Calculated properties

With r2SCAN on HSE06 geometries, we obtain for a Cl-for-O substitution (Cl_O) in m-zirconium dioxide (charge 0, spin 1/2, on the O site with 3 Zr at a mean 2.09 Å, about C1 symmetry, nucleus: O with 4 Zr at 2.15 to 2.28 Å, 3.77 Å from the atom with the most spin) (remark: in a test radical the isotropic part was over 25% off the all-electron value) an a_iso(¹⁷O) of -2.44 MHz and an axial component of the ¹⁷O hyperfine tensor, (A∥ − A_iso)/2 of -2.42 MHz.

With DD-PBE0 on HSE06 geometries, we obtain for an O vacancy defect (Vac_O) in cubic yttria [Ia-3] (charge -1, spin 1/2, about C1 symmetry, nucleus: O with 4 Y at 2.21 to 2.33 Å, 2.33 Å from the atom with the most spin) an a_iso(¹⁷O) of -7.43 MHz, an axial component of the ¹⁷O hyperfine tensor, (A∥ − A_iso)/2 of -2.66 MHz, an electric quadrupole interaction constant eQV_zz/h of O-17 of -1.02 MHz and a N↑ − N↓ in the atom's Voronoi cell of 0.055 electrons.

Calculations on Co on Zn's site in wurtzite ZnO [P63mc] (charge +1, spin 2, about Cs symmetry, nucleus: O with 4 Zn at 1.95 to 1.98 Å, 4.96 Å from the atom with the most spin, mean of 3 alike) with PBEsol on HSE06 geometries (remark: not a gapped ground state in this method) yield an a_iso(¹⁷O) of -0.49 MHz, an axial component of the ¹⁷O hyperfine tensor, (A∥ − A_iso)/2 of -0.35 MHz, an electric quadrupole interaction constant eQV_zz/h of O-17 of -0.39 MHz and a N↑ − N↓ in the atom's Voronoi cell of 0.007 electrons.

With r2SCAN on HSE06 geometries, we obtain for the H-H pair (H_i–H_i) in α-quartz silicon dioxide (charge -1, spin 1/2, about C2 symmetry, nucleus: O with 2 Si at 1.60 to 1.63 Å, 2.78 Å from the atom with the most spin, mean of 2 alike) (remark: this charge is never the stable one; in a test radical the isotropic part was over 25% off the all-electron value) an a_iso(¹⁷O) of -2.87 MHz and an axial component of the ¹⁷O hyperfine tensor, (A∥ − A_iso)/2 of -1.42 MHz.

With PBEsol on HSE06 geometries, we obtain for the Al-vacancy pair (Al_Ti–Vac_O) in rutile titania (charge +2, spin 1/2, about C1 symmetry, nucleus: O with 2 Ti at 1.86 to 2.12 Å and 1 Al at 1.89 Å, 2.58 Å from the atom with the most spin) an a_iso(¹⁷O) of -4.23 MHz, an axial component of the ¹⁷O hyperfine tensor, (A∥ − A_iso)/2 of -7.16 MHz and a N↑ − N↓ in the atom's Voronoi cell of 0.044 electrons.

Calculations on interstitial Au in monoclinic HfO2 [P21/c] (charge +2, spin 1/2, about Ci symmetry, nucleus: O with 1 Au at 2.09 Å and 3 Hf at 2.13 to 2.26 Å, 2.09 Å from the atom with the most spin, mean of 2 alike) with PBEsol on HSE06 geometries (remark: this charge is never the stable one) yield an a_iso(¹⁷O) of -32.3 MHz, an axial component of the ¹⁷O hyperfine tensor, (A∥ − A_iso)/2 of -22.0 MHz, an electric quadrupole interaction constant eQV_zz/h of O-17 of -5.29 MHz and a N↑ − N↓ in the atom's Voronoi cell of 0.133 electrons.

Calculations on the O-O pair (O_i–O_i) in sapphire (aluminum oxide) (charge +1, spin 1/2, about C1 symmetry, nucleus: O with 4 Al at 1.84 to 2.05 Å, 2.25 Å from the atom with the most spin) with PBEsol on HSE06 geometries yield an a_iso(¹⁷O) of -20.1 MHz, an axial component of the ¹⁷O hyperfine tensor, (A∥ − A_iso)/2 of -18.4 MHz, an electric quadrupole interaction constant eQV_zz/h of O-17 of 1.58 MHz and a N↑ − N↓ in the atom's Voronoi cell of 0.111 electrons.

Calculations on the N-H pair (N_O–H_i) in hafnium orthosilicate (HfSiO4) [I41/amd] (charge +1, spin 1/2, about C1 symmetry, nucleus: O with 1 Si at 1.64 Å and 2 Hf at 2.14 to 2.29 Å, 2.64 Å from the atom with the most spin) with PBEsol on HSE06 geometries (remark: this charge is never the stable one) yield an a_iso(¹⁷O) of -10.4 MHz, an axial component of the ¹⁷O hyperfine tensor, (A∥ − A_iso)/2 of -5.26 MHz, an electric quadrupole interaction constant eQV_zz/h of O-17 of 3.16 MHz and a N↑ − N↓ in the atom's Voronoi cell of 0.033 electrons.

With PBEsol on HSE06 geometries, we obtain for the N-vacancy pair (N_O–Vac_Zn) in IGZO (InGaZnO4) [P2/m] (Ga and Zn ordered in rows, charge -2, spin 1/2, on the O site with 2 Ga and 2 Zn at a mean 2.03 Å, about Cs symmetry, nucleus: O with 1 Zn at 2.13 Å and 3 In at 2.14 Å, 2.9 Å from the atom with the most spin) an a_iso(¹⁷O) of -5.44 MHz, an axial component of the ¹⁷O hyperfine tensor, (A∥ − A_iso)/2 of -3.57 MHz, an electric quadrupole interaction constant eQV_zz/h of O-17 of 0.99 MHz and a N↑ − N↓ in the atom's Voronoi cell of 0.020 electrons.

Calculations on a F-for-O substitution (F_O) in alpha-quartz germania (charge 0, spin 1/2, about C1 symmetry, nucleus: O with 2 Ge at 1.74 to 1.78 Å, 1.78 Å from the atom with the most spin) with PBEsol on HSE06 geometries (remark: this charge is never the stable one) yield an a_iso(¹⁷O) of -55.4 MHz, an axial component of the ¹⁷O hyperfine tensor, (A∥ − A_iso)/2 of -18.6 MHz, an electric quadrupole interaction constant eQV_zz/h of O-17 of -6.75 MHz and a N↑ − N↓ in the atom's Voronoi cell of 0.114 electrons.

With r2SCAN on HSE06 geometries, we obtain for the F-H pair (F_O–H_i) in HZO (HfZrO4) [Pc] (polar orthorhombic phase, Hf and Zr in alternate (001) planes, charge +1, spin 1/2, on the O site with 1 Hf and 2 Zr at a mean 2.11 Å, about C1 symmetry, nucleus: O with 2 Zr at 2.02 to 2.22 Å and 1 Hf at 2.08 Å, 2.22 Å from the atom with the most spin) (remark: this charge is never the stable one; in a test radical the isotropic part was over 25% off the all-electron value) an a_iso(¹⁷O) of -9.64 MHz and an axial component of the ¹⁷O hyperfine tensor, (A∥ − A_iso)/2 of -3.62 MHz.

With PBEsol on HSE06 geometries, we obtain for the O-O pair (O_i–O_i) in 4H-silicon carbide (4H polytype, charge +1, spin 1/2, about Cs symmetry, nucleus: O with 1 C at 1.42 Å and 1 Si at 1.58 Å, part of the defect, 2.27 Å from the atom with the most spin) (remark: this charge is never the stable one) an a_iso(¹⁷O) of -57.3 MHz, an axial component of the ¹⁷O hyperfine tensor, (A∥ − A_iso)/2 of -5.36 MHz, an electric quadrupole interaction constant eQV_zz/h of O-17 of -8.04 MHz and a N↑ − N↓ in the atom's Voronoi cell of 0.040 electrons.